Calculated properties

According to r2SCAN, Li6Zn13O16 in P-43n has a ⟨ħω_LO⟩ of 68 meV, a high-frequency relative permittivity used in polaron modelling of 3.87 and a total (electronic + ionic) dielectric constant used for polaron modeling of 9.0.
At the r2SCAN level, 2H delafossite copper gallium oxide shows a ⟨ħω_LO⟩ of 71 meV, a high-frequency relative permittivity used in polaron modelling of 5.47 and a total (electronic + ionic) dielectric constant used for polaron modeling of 9.9.